orthorhombic strontium titanium tin oxide (Sr2TiSnO6) in Pmm2, orthorhombic, 7.5 GPa by PBEsol → mean atomic volume 12 A^3/atom
TaNbP2 in Imm2 by PBEsol → mean atomic volume 16 A^3/atom